Relaxed structures from a DFT study of interstitial O near the interface of SiO2 on Si0.75Ge0.25(001) strained to Si

They can include metastable forms and reference structures, such as a clean host or a free molecule. Learned potentials proposed many of the starting structures, and made any amorphous part.

A periodic cell (Ge20H6O70Si113), relaxed in r2SCAN:
209
Lattice="10.8886 0 0 0 10.8886 0 0.5327 0.1803 30.2467" pbc="T T T"
O 2.871 8.159 0.163
O 8.332 2.72 0.263
Si 1.062 1.564 0.394
Si 4.357 4.114 0.619
Si 1.68 7.095 0.589
Si 9.146 9.087 0.736
Si 4.04 9.219 0.668
Si 7.26 1.565 0.763
Si 7.485 7.346 0.774
O 2.493 1.012 0.907
Si 9.407 3.824 0.865
Si 2.823 5.422 1.864
Si 5.662 2.751 2.028
Si 8.313 5.527 2.017
Si 5.646 8.134 1.988
Si 0.115 8.205 1.951
Si 3.035 10.838 2.043
Si 8.301 10.838 2.086
Si 10.924 2.653 2.165
Si 1.53 4.057 3.319
Si 4.219 6.757 3.288
Si 1.486 9.571 3.324
Si 4.312 1.369 3.407
Si 6.978 4.131 3.396
Si 9.736 6.804 3.383
Si 6.892 9.534 3.427
Si 9.633 1.269 3.494
Si 2.905 2.737 4.715
Si 2.891 8.187 4.65
Si 8.337 8.178 4.725
Si 8.327 2.746 4.765
Ge 0.175 5.402 4.764
Ge 5.54 5.427 4.768
Ge 0.141 10.824 4.834
Ge 5.589 10.887 4.854
Ge 1.564 6.836 6.131
Ge 6.966 6.83 6.147
Ge 1.538 1.387 6.154
Ge 6.99 1.41 6.213
Si 4.202 4.061 6.174
Si 9.679 4.053 6.17
Si 4.178 9.491 6.155
Si 9.639 9.478 6.2
Si 2.888 5.444 7.549
Si 8.323 5.42 7.522
Si 0.141 8.15 7.537
Si 5.565 8.181 7.536
Si 2.864 10.867 7.538
Si 0.143 2.721 7.556
Si 5.572 2.748 7.562
Si 8.334 10.88 7.574
Si 4.203 1.374 8.879
Si 9.67 1.368 8.935
Si 1.526 4.067 8.896
Si 6.969 4.08 8.908
Si 4.226 6.822 8.921
Si 9.67 6.786 8.882
Si 1.5 9.509 8.897
Si 6.934 9.529 8.9
Si 8.312 8.156 10.223
Si 2.897 2.736 10.273
Si 8.318 2.742 10.301
Ge 5.593 5.433 10.302
Ge 11.017 5.399 10.277
Si 2.87 8.194 10.283
Ge 5.54 10.903 10.277
Ge 11.022 10.856 10.31
Si 9.609 9.47 11.649
Ge 1.552 1.371 11.692
Ge 6.904 1.413 11.708
Si 4.231 4.064 11.698
Si 9.669 4.063 11.714
Ge 1.526 6.789 11.678
Ge 6.992 6.83 11.706
Si 4.18 9.564 11.692
Si 10.946 8.101 13.01
Si 5.569 8.233 13.006
Si 8.235 10.82 12.99
Si 11.051 2.717 13.057
Si 2.922 5.428 13.073
Si 8.347 5.429 13.106
Si 2.874 10.903 13.145
Si 5.548 2.78 13.167
Si 9.613 1.288 14.255
Si 1.425 9.43 14.317
Si 1.564 4.058 14.416
Si 4.274 6.885 14.377
Si 6.89 9.528 14.435
Si 6.984 4.135 14.51
Si 9.657 6.802 14.506
Si 4.196 1.421 14.568
Si 10.904 10.752 15.59
Si 8.38 2.65 15.708
Si 2.805 8.155 15.702
Ge 11.099 5.413 15.825
Ge 5.776 5.742 15.847
Si 8.281 8.221 15.811
Ge 5.589 10.919 15.91
Si 3.033 2.975 15.952
O 1.081 0.897 16.291
Si 10.082 3.62 16.986
Si 4.212 4.607 17.087
Si 1.817 6.578 17.136
Si 3.955 9.615 17.085
Si 9.426 9.76 17.103
Si 7.304 1.163 17.161
Si 0.816 2.008 17.442
O 2.324 2.624 17.452
Ge 6.943 7.184 17.504
O 3.033 5.61 17.66
O 8.376 10.907 17.66
H 3.027 10.54 17.794
H 9.656 3.989 18.348
O 5.024 3.983 18.352
O 10 8.973 18.425
O 6.808 2.014 18.463
O 1.105 7.216 18.455
Si 5.335 8.572 18.599
O 11.2 1.202 18.753
Si 6.326 3.416 19.114
O 7.555 4.481 19.152
O 9.589 6.431 19.215
Si 10.634 7.683 19.186
Si 8.006 6.037 19.391
O 5.92 9.876 19.434
O 4.751 7.547 19.751
Si 10.905 1.261 20.338
O 5.844 3.135 20.615
O 9.312 1.207 20.691
O 11.038 8.164 20.677
O 0.647 2.643 20.856
Si 5.61 10.445 20.925
O 4.616 0.826 20.976
O 7.72 6.335 20.975
O 0.683 10.812 20.981
O 3.235 3.019 21.191
Si 4.683 2.378 21.441
Si 4.54 7.706 21.355
O 7.009 10.931 21.541
O 1.562 5.01 21.599
Si 10.912 9.474 21.619
O 3.012 7.31 21.698
Si 8.565 0.287 21.812
Si 1.758 3.39 21.753
O 4.899 9.24 21.754
O 9.327 9.747 21.849
O 5.495 6.721 22.198
Si 6.983 6.138 22.411
Si 2.3 6.115 22.524
O 6.927 4.583 22.882
O 5.147 2.552 22.984
O 0.752 9.209 23.028
O 8.69 1.011 23.242
O 1.504 2.86 23.255
O 3.444 5.291 23.32
O 1.309 6.729 23.635
O 7.684 6.993 23.595
Si 6.137 3.522 23.83
H 1.929 3.292 24.004
Si 0.64 8.091 24.185
O 9.996 7.77 24.493
Si 8.04 1.233 24.696
O 7.137 2.575 24.67
O 5.261 4.366 24.9
Si 3.861 5.158 24.866
Si 8.558 7.242 24.934
O 7.158 10.811 25.117
O 2.648 4.285 25.51
O 1.346 8.622 25.52
O 4.012 6.606 25.552
O 9.28 1.483 25.698
O 8.696 5.832 25.736
O 7.932 8.387 25.903
O 5.416 8.844 25.966
Si 6.859 9.58 26.142
H 2.806 10.61 26.096
O 0.727 2.69 26.38
Si 4.52 7.673 26.663
Si 2.123 9.448 26.673
Si 10.111 2.253 26.837
Si 2 3.583 26.816
O 9.336 3.636 27.207
Si 8.964 5.22 27.212
O 3.227 8.416 27.304
O 3.141 2.637 27.45
O 6.916 10.23 27.63
O 5.343 4.131 27.654
O 1.607 4.753 27.85
O 5.372 6.823 27.761
O 1.064 9.975 27.785
O 10.199 6.062 27.877
O 10.255 1.169 28.039
O 5.316 1.446 28.066
O 7.612 5.41 28.07
Si 4.531 2.845 28.241
Si 6.025 5.448 28.334
Si 6.16 0.237 28.748
Si 0.569 5.566 28.781
Si 10.939 10.772 28.761
O 9.874 9.717 29.389
H 1.767 2.67 29.519
O 1.407 6.756 29.489
H 7.699 7.294 29.595
O 5.181 10.144 29.586
O 7.258 0.949 29.69
O 4.235 3.235 29.788
O 10.84 4.566 29.877
O 5.767 5.353 29.941
O 0.811 0.43 30.079

A periodic cell (Ge20H6O70Si113, charge +1, net moment 1 μB), relaxed in r2SCAN:
209
Lattice="10.8886 0 0 0 10.8886 0 0.5327 0.1803 30.2467" pbc="T T T"
O 2.87 8.16 0.163
O 8.332 2.722 0.263
Si 1.06 1.561 0.379
Si 4.359 4.115 0.598
Si 1.679 7.096 0.573
Si 7.261 1.565 0.748
Si 9.143 9.087 0.719
Si 4.043 9.221 0.655
Si 7.482 7.344 0.759
O 2.49 1.013 0.903
Si 9.409 3.828 0.854
Si 2.825 5.422 1.861
Si 0.112 8.208 1.947
Si 5.66 2.752 2.023
Si 8.31 5.53 2.009
Si 5.647 8.133 1.978
Si 3.035 10.839 2.032
Si 8.304 10.837 2.083
Si 0.037 2.654 2.154
Si 1.528 4.058 3.307
Si 4.219 6.758 3.276
Si 1.487 9.571 3.312
Si 4.312 1.37 3.397
Si 6.977 4.131 3.382
Si 9.734 6.806 3.374
Si 6.892 9.533 3.416
Si 9.634 1.274 3.481
Si 2.902 2.737 4.713
Si 2.89 8.187 4.651
Si 8.335 8.177 4.727
Si 8.326 2.747 4.766
Ge 0.175 5.403 4.76
Ge 5.541 5.431 4.766
Ge 0.14 10.824 4.83
Ge 5.588 10.889 4.85
Ge 1.536 1.386 6.146
Ge 1.561 6.834 6.124
Ge 6.965 6.829 6.144
Si 4.18 9.493 6.147
Ge 6.988 1.408 6.206
Si 4.202 4.063 6.163
Si 9.68 4.056 6.162
Si 9.64 9.48 6.192
Si 8.325 5.42 7.527
Si 0.143 8.151 7.541
Si 5.562 8.181 7.54
Si 2.865 10.867 7.541
Si 0.142 2.721 7.559
Si 5.571 2.75 7.565
Si 2.888 5.444 7.553
Si 8.334 10.88 7.578
Si 4.202 1.376 8.876
Si 9.669 1.369 8.933
Si 1.527 4.066 8.893
Si 6.969 4.08 8.906
Si 4.225 6.822 8.919
Si 9.669 6.788 8.88
Si 1.501 9.51 8.895
Si 6.934 9.529 8.899
Si 8.31 8.155 10.233
Si 2.896 2.736 10.283
Si 8.317 2.742 10.311
Ge 5.593 5.434 10.31
Ge 11.019 5.401 10.284
Si 2.869 8.193 10.294
Ge 5.541 10.905 10.284
Ge 11.023 10.856 10.318
Ge 1.552 1.371 11.696
Ge 6.902 1.415 11.712
Si 4.232 4.065 11.702
Si 9.67 4.064 11.716
Ge 1.527 6.788 11.684
Ge 6.992 6.83 11.712
Si 9.609 9.47 11.652
Si 4.18 9.566 11.694
Si 10.946 8.1 13.022
Si 5.568 8.234 13.018
Si 8.234 10.819 12.999
Si 11.05 2.716 13.069
Si 2.923 5.427 13.086
Si 8.348 5.429 13.118
Si 5.548 2.782 13.179
Si 2.874 10.903 13.155
Si 9.609 1.289 14.261
Si 1.427 9.43 14.324
Si 1.563 4.057 14.425
Si 4.274 6.884 14.386
Si 6.891 9.528 14.444
Si 6.985 4.136 14.521
Si 9.658 6.801 14.516
Si 4.196 1.421 14.574
Si 10.904 10.753 15.598
Si 8.383 2.651 15.722
Si 2.805 8.155 15.713
Ge 11.1 5.412 15.839
Si 8.282 8.221 15.824
Ge 5.779 5.746 15.86
Ge 5.589 10.92 15.921
Si 3.035 2.975 15.964
O 1.08 0.909 16.28
Si 10.085 3.62 17.002
Si 4.215 4.607 17.099
Si 3.954 9.617 17.091
Si 9.43 9.76 17.117
Si 7.305 1.163 17.175
Si 1.817 6.579 17.15
Si 0.818 2.003 17.451
O 2.327 2.62 17.459
Ge 6.947 7.184 17.516
O 3.034 5.61 17.664
O 8.376 10.906 17.663
H 3.022 10.545 17.79
O 5.029 3.981 18.356
H 9.655 3.99 18.361
O 10.004 8.971 18.432
O 6.808 2.013 18.472
O 1.107 7.218 18.465
Si 5.334 8.573 18.608
O 11.201 1.183 18.749
Si 6.328 3.415 19.127
O 7.558 4.48 19.152
O 9.591 6.43 19.216
Si 10.635 7.682 19.201
Si 8.011 6.032 19.402
O 5.917 9.879 19.432
O 4.748 7.544 19.75
Si 10.908 1.253 20.339
O 5.843 3.139 20.624
O 9.316 1.198 20.686
O 11.036 8.163 20.689
O 0.652 2.641 20.837
Si 5.612 10.443 20.93
O 4.623 0.827 20.979
O 7.722 6.334 20.98
O 0.691 10.809 20.984
O 3.235 3.016 21.196
Si 4.536 7.703 21.357
Si 4.683 2.377 21.451
O 7.016 10.918 21.539
O 1.56 5.008 21.589
Si 10.92 9.476 21.633
Si 1.755 3.389 21.746
O 3.007 7.308 21.694
Si 8.569 0.288 21.815
O 4.899 9.236 21.752
O 9.337 9.752 21.87
O 5.492 6.714 22.193
Si 6.979 6.135 22.416
Si 2.296 6.111 22.518
O 6.929 4.581 22.887
O 5.15 2.55 22.992
O 0.768 9.209 23.037
O 8.682 1.03 23.236
O 1.486 2.859 23.245
O 3.443 5.288 23.312
O 1.307 6.721 23.633
O 7.673 6.997 23.597
Si 6.137 3.522 23.837
H 1.908 3.289 23.996
Si 0.641 8.083 24.186
O 9.993 7.77 24.479
Si 8.039 1.238 24.694
O 7.135 2.579 24.685
O 5.26 4.372 24.902
Si 3.858 5.161 24.858
Si 8.558 7.243 24.928
O 7.163 10.812 25.112
O 2.646 4.289 25.505
O 4.007 6.61 25.545
O 1.338 8.601 25.532
O 9.283 1.481 25.694
O 8.697 5.831 25.73
O 7.938 8.386 25.904
O 5.419 8.845 25.958
Si 6.864 9.579 26.132
H 2.795 10.605 26.075
O 0.727 2.69 26.377
Si 4.521 7.676 26.652
Si 2.123 9.443 26.665
Si 10.111 2.255 26.83
Si 2.002 3.583 26.807
O 9.338 3.636 27.208
Si 8.965 5.219 27.202
O 3.234 8.422 27.303
O 3.142 2.636 27.444
O 5.347 4.131 27.65
O 6.92 10.226 27.625
O 5.372 6.825 27.754
O 1.071 9.975 27.786
O 1.612 4.748 27.851
O 10.199 6.062 27.872
O 10.255 1.173 28.038
O 5.321 1.447 28.062
O 7.616 5.412 28.069
Si 4.533 2.845 28.228
Si 6.028 5.451 28.32
Si 6.163 0.235 28.733
Si 10.941 10.773 28.749
Si 0.57 5.566 28.768
O 9.873 9.717 29.38
H 1.767 2.669 29.508
O 1.407 6.759 29.481
H 7.695 7.289 29.582
O 5.184 10.148 29.581
O 7.259 0.943 29.686
O 4.236 3.232 29.78
O 10.846 4.574 29.878
O 5.768 5.358 29.933
O 0.804 0.427 30.08

A periodic cell (Ge20H6O70Si113, charge -2), relaxed in r2SCAN:
209
Lattice="10.8886 0 0 0 10.8886 0 0.5327 0.1803 30.2467" pbc="T T T"
O 2.812 8.22 0.191
O 8.323 2.768 0.315
O 0.095 10.868 0.389
Si 1.648 7.142 0.637
Si 4.37 4.137 0.683
Si 3.947 9.319 0.687
Si 9.768 9.769 0.663
Si 1.171 1.124 0.796
Si 7.593 7.513 0.825
Si 7.232 1.652 0.853
Si 9.434 3.839 0.899
Si 2.819 5.467 1.886
Si 5.618 8.173 1.923
Si 2.831 0.019 2.04
Si 8.263 5.564 1.982
Si 0.097 8.234 1.997
Si 8.315 0.027 2.104
Si 5.649 2.815 2.124
Si 0.091 2.669 2.189
Si 4.213 6.827 3.286
Si 4.212 1.41 3.366
Si 1.522 4.114 3.352
Si 7.002 4.18 3.439
Si 9.675 6.827 3.357
Si 1.491 9.532 3.407
Si 6.878 9.555 3.357
Si 9.626 1.346 3.533
Si 2.883 2.783 4.737
Si 2.896 8.185 4.713
Si 8.305 8.216 4.696
Si 8.322 2.794 4.815
Ge 0.142 5.462 4.763
Ge 5.534 5.48 4.765
Ge 0.122 10.848 4.843
Ge 5.552 10.915 4.781
Ge 6.958 6.873 6.149
Ge 1.522 1.411 6.161
Ge 6.949 1.42 6.188
Si 4.204 4.099 6.173
Si 9.68 4.1 6.193
Ge 1.546 6.846 6.16
Si 4.192 9.527 6.158
Si 9.613 9.496 6.19
Si 8.313 5.46 7.528
Si 5.564 8.212 7.545
Si 11.007 8.174 7.537
Si 2.862 10.893 7.533
Si 0.134 2.745 7.563
Si 5.563 2.769 7.554
Si 2.877 5.454 7.559
Si 8.303 10.893 7.557
Si 4.198 1.396 8.877
Si 9.649 1.381 8.917
Si 1.525 4.075 8.906
Si 6.964 4.098 8.897
Si 4.22 6.84 8.914
Si 9.66 6.812 8.89
Si 1.491 9.529 8.883
Si 6.934 9.545 8.91
Si 8.306 8.171 10.232
Si 2.893 2.744 10.278
Si 8.31 2.755 10.288
Ge 5.585 5.443 10.291
Ge 11.01 5.412 10.271
Si 2.86 8.209 10.269
Ge 5.535 10.92 10.273
Ge 11.006 10.867 10.293
Si 9.612 9.48 11.649
Ge 1.544 1.371 11.68
Ge 6.907 1.421 11.701
Si 4.234 4.07 11.695
Si 9.666 4.066 11.699
Ge 1.526 6.797 11.665
Ge 6.988 6.83 11.699
Si 4.175 9.57 11.677
Si 11.046 2.718 13.042
Si 10.95 8.101 13.002
Si 5.561 8.232 12.987
Si 8.238 10.829 12.988
Si 2.92 5.434 13.059
Si 8.344 5.424 13.094
Si 2.868 10.9 13.13
Si 5.55 2.778 13.161
Si 9.621 1.291 14.255
Si 1.431 9.426 14.309
Si 1.563 4.055 14.393
Si 4.274 6.884 14.363
Si 6.886 9.52 14.411
Si 6.989 4.126 14.503
Si 9.662 6.791 14.486
Si 4.198 1.407 14.552
Si 10.912 10.745 15.58
Si 8.38 2.642 15.709
Si 2.81 8.149 15.694
Ge 11.1 5.399 15.81
Ge 5.778 5.736 15.825
Si 8.278 8.206 15.774
Si 3.039 2.97 15.915
Ge 5.581 10.891 15.896
O 1.099 0.856 16.314
Si 10.099 3.598 16.975
Si 7.302 1.128 17.134
Si 4.219 4.591 17.058
Si 1.825 6.559 17.11
Si 3.97 9.579 17.1
Si 9.427 9.734 17.066
Si 0.84 1.997 17.436
O 2.343 2.623 17.42
Ge 6.958 7.161 17.467
O 3.042 5.593 17.635
O 8.382 10.881 17.632
H 3.049 10.505 17.817
O 5.019 3.939 18.315
H 9.713 3.959 18.35
O 6.782 1.954 18.437
O 1.119 7.195 18.43
O 10.005 8.935 18.374
Si 5.373 8.534 18.603
O 0.361 1.24 18.776
O 7.565 4.419 19.032
Si 6.324 3.369 19.072
O 9.599 6.383 19.135
Si 10.632 7.645 19.142
Si 8.019 5.97 19.311
O 5.956 9.854 19.406
O 4.85 7.502 19.772
Si 10.924 1.259 20.359
O 5.865 3.104 20.578
O 11.019 8.124 20.631
O 9.325 1.223 20.661
O 4.612 0.799 20.912
O 0.668 2.613 20.94
O 7.722 6.218 20.884
Si 5.633 10.441 20.892
O 0.664 10.771 20.952
O 3.259 2.973 21.104
Si 4.701 2.344 21.405
Si 4.64 7.682 21.384
O 7.006 11.004 21.484
O 1.692 4.984 21.567
Si 10.856 9.435 21.57
O 3.107 7.291 21.697
O 4.96 9.234 21.736
O 9.265 9.717 21.707
Si 8.567 0.291 21.773
Si 1.834 3.371 21.761
O 5.626 6.744 22.239
Si 7.077 6.038 22.374
Si 2.372 6.105 22.523
O 6.916 4.486 22.808
O 5.113 2.528 22.951
O 0.635 9.175 22.993
O 8.74 0.954 23.209
O 1.666 2.879 23.284
O 3.505 5.366 23.4
O 1.246 6.69 23.492
O 7.99 6.774 23.463
Si 6.14 3.459 23.812
H 2.076 3.35 24.018
Si 0.662 8.044 24.15
O 7.125 2.475 24.6
Si 8.124 1.192 24.694
O 10.088 7.708 24.668
O 5.322 4.341 24.89
Si 3.989 5.257 24.945
Si 8.642 7.062 24.932
O 7.361 10.766 25.214
O 1.622 8.563 25.303
O 9.405 1.681 25.535
O 2.756 4.415 25.608
O 4.292 6.7 25.577
O 8.815 5.633 25.71
O 7.747 8.047 25.783
H 2.673 10.671 26.23
O 5.665 9.008 26.291
O 0.752 2.836 26.391
Si 7.38 9.575 26.396
Si 2.098 9.379 26.626
Si 4.701 7.822 26.741
Si 10.167 2.265 26.819
O 9.098 9.766 26.806
Si 2.026 3.699 26.869
Si 8.967 5.148 27.252
O 3.271 8.442 27.269
O 9.349 3.571 27.359
O 3.085 2.709 27.563
O 0.796 9.652 27.554
O 5.255 4.204 27.721
O 6.991 10.343 27.833
O 10.31 1.038 27.866
O 1.629 4.874 27.891
O 10.153 6.043 27.946
O 5.357 6.88 27.919
Si 10.183 10.263 27.859
O 7.58 5.393 28.032
O 5.29 1.517 28.071
Si 4.498 2.891 28.315
Si 6.014 5.49 28.393
Si 6.108 0.32 28.811
Si 0.548 5.604 28.836
O 9.799 9.748 29.363
O 1.337 6.814 29.562
O 5.058 10.268 29.621
H 7.75 7.335 29.672
O 7.095 1.089 29.836
H 2.164 1.916 29.786
O 4.246 3.206 29.898
O 10.905 4.539 29.919
O 5.811 5.326 30.003

A periodic cell (Ge20H6O70Si113, charge -2), relaxed in r2SCAN:
209
Lattice="10.8886 0 0 0 10.8886 0 0.5327 0.1803 30.2467" pbc="T T T"
O 8.366 2.755 0.246
O 2.872 8.251 0.158
Si 4.481 4.163 0.563
Si 1.705 7.157 0.564
Si 3.997 9.378 0.598
Si 1.318 1.302 0.655
Si 7.304 1.59 0.726
Si 7.499 7.422 0.742
Si 9.203 9.145 0.71
Si 9.468 3.838 0.816
Si 2.868 5.453 1.793
Si 2.863 0.085 1.946
Si 5.624 8.247 1.924
Si 5.727 2.808 2.014
Si 8.34 5.564 1.967
Si 0.139 8.24 1.953
Si 0.086 2.644 2.132
Si 8.344 10.886 2.074
Si 4.235 6.813 3.229
Si 4.25 1.451 3.294
Si 1.541 4.11 3.272
Si 1.505 9.598 3.323
Si 7.02 4.183 3.385
Si 9.732 6.846 3.359
Si 6.894 9.593 3.386
Si 9.654 1.323 3.493
Si 2.895 8.205 4.631
Si 2.9 2.799 4.682
Ge 0.169 5.436 4.73
Ge 5.547 5.478 4.726
Si 8.323 8.223 4.696
Ge 5.532 0.058 4.762
Si 8.337 2.789 4.761
Ge 0.148 10.857 4.823
Ge 1.539 1.434 6.132
Si 4.2 4.114 6.142
Ge 1.551 6.867 6.108
Ge 6.958 6.873 6.126
Si 4.173 9.536 6.119
Ge 6.947 1.444 6.158
Si 9.682 4.094 6.162
Si 9.627 9.516 6.177
Si 0.134 2.753 7.545
Si 5.553 2.785 7.535
Si 2.871 5.476 7.529
Si 8.31 5.458 7.506
Si 5.55 8.222 7.513
Si 11.011 8.18 7.517
Si 2.852 10.902 7.515
Si 8.297 10.915 7.535
Si 4.184 1.409 8.862
Si 9.638 1.399 8.909
Si 1.511 4.1 8.887
Si 6.948 4.113 8.889
Si 9.65 6.821 8.872
Si 4.203 6.86 8.9
Si 1.478 9.543 8.876
Si 6.914 9.563 8.885
Si 8.284 8.184 10.215
Si 2.87 2.76 10.265
Si 8.287 2.769 10.287
Ge 10.99 5.426 10.268
Ge 5.561 5.46 10.287
Si 2.84 8.223 10.269
Ge 5.514 10.932 10.264
Ge 10.984 10.879 10.291
Si 9.576 9.496 11.646
Ge 1.511 1.397 11.681
Ge 6.874 1.438 11.703
Si 4.2 4.088 11.693
Si 9.635 4.088 11.704
Ge 1.494 6.818 11.673
Ge 6.958 6.857 11.698
Si 4.146 9.593 11.681
Si 10.906 8.121 13.012
Si 5.529 8.259 13
Si 8.196 10.84 12.994
Si 11.002 2.732 13.055
Si 2.881 5.445 13.068
Si 8.306 5.448 13.102
Si 2.829 10.924 13.138
Si 5.508 2.795 13.167
Si 9.565 1.306 14.272
Si 1.377 9.458 14.321
Si 1.512 4.073 14.413
Si 4.232 6.904 14.366
Si 6.846 9.548 14.442
Si 6.942 4.149 14.51
Si 9.61 6.82 14.509
Si 4.148 1.434 14.574
Si 10.849 10.764 15.613
Si 8.321 2.659 15.73
Si 2.757 8.168 15.69
Ge 11.04 5.415 15.829
Ge 5.728 5.757 15.836
Si 8.223 8.227 15.821
Ge 5.533 10.927 15.93
Si 2.966 2.982 15.955
O 1.018 0.905 16.327
Si 10.027 3.622 17.007
Si 4.157 4.619 17.066
Si 1.759 6.595 17.126
Si 3.909 9.599 17.099
Si 9.365 9.763 17.123
Si 7.237 1.18 17.204
Si 0.758 2.005 17.497
O 2.263 2.638 17.456
Ge 6.894 7.171 17.513
O 2.98 5.627 17.632
O 8.316 10.918 17.662
H 2.971 10.526 17.789
O 4.976 3.989 18.309
H 9.566 4.01 18.35
O 1.05 7.239 18.435
O 9.937 8.965 18.43
O 6.737 2.023 18.503
Si 5.268 8.532 18.628
O 11.146 1.204 18.799
O 9.543 6.403 19.148
Si 6.218 3.416 19.168
O 7.458 4.477 19.21
Si 10.574 7.67 19.194
Si 7.965 6.023 19.41
O 5.825 9.834 19.452
O 4.699 7.462 19.732
Si 10.841 1.157 20.404
O 5.63 3.164 20.62
O 9.259 1.017 20.719
O 10.958 8.105 20.687
O 0.578 2.517 20.975
O 7.74 6.393 20.97
Si 5.6 10.33 21.002
O 0.688 10.702 20.955
O 4.702 0.769 21.095
Si 4.482 7.583 21.356
O 3.141 2.773 21.543
Si 4.673 2.306 21.617
O 7.055 10.607 21.571
O 2.982 7.076 21.66
O 4.767 9.137 21.733
Si 10.941 9.395 21.688
O 1.501 4.798 21.805
Si 8.546 0.188 21.974
Si 1.637 3.172 22.022
O 9.406 9.69 22.069
O 5.514 6.669 22.174
Si 7.016 6.132 22.427
Si 2.329 5.926 22.617
O 7.021 4.568 22.813
O 0.926 9.075 22.996
O 5.335 2.5 23.064
O 8.563 1.052 23.269
O 3.539 5.156 23.34
O 1.383 2.666 23.508
O 7.701 7 23.602
O 1.42 6.627 23.742
Si 6.343 3.502 23.875
H 0.544 2.415 23.97
Si 0.73 8.01 24.204
O 10.061 7.728 24.394
O 7.384 2.684 24.724
O 5.442 4.395 24.89
Si 4.014 5.128 24.884
Si 8.631 7.235 24.921
Si 8.363 1.345 24.973
O 10.037 1.82 25.013
O 7.369 10.792 25.077
O 4.206 6.651 25.402
O 1.375 8.573 25.555
O 2.867 4.369 25.689
O 8.785 5.829 25.706
O 8.062 8.363 25.925
O 5.566 8.873 25.854
Si 7.019 9.614 26.09
H 2.812 10.586 26.079
O 0.832 2.774 26.488
Si 4.693 7.692 26.537
O 8.52 1.45 26.657
Si 10.08 2.158 26.668
Si 2.218 9.386 26.676
Si 2.09 3.607 26.882
O 9.546 3.688 27.19
Si 9.094 5.199 27.172
O 3.39 8.384 27.218
O 3.224 2.651 27.568
O 5.443 4.159 27.64
O 5.524 6.841 27.66
O 6.955 10.107 27.654
O 10.62 1.127 27.935
O 10.293 6.113 27.857
O 1.248 9.795 27.904
O 5.462 1.465 27.958
O 1.779 4.807 27.957
O 7.744 5.422 28.069
Si 4.673 2.846 28.204
Si 6.155 5.478 28.267
Si 6.264 0.252 28.658
Si 11.13 10.759 28.736
Si 0.647 5.6 28.755
O 9.981 9.777 29.398
O 1.407 6.838 29.501
O 5.18 10.267 29.542
H 7.747 7.356 29.56
O 7.301 0.923 29.707
O 4.51 3.15 29.81
H 2.4 2.431 29.93
O 10.928 4.618 29.893
O 5.837 5.429 29.888
O 1.006 0.335 30.116
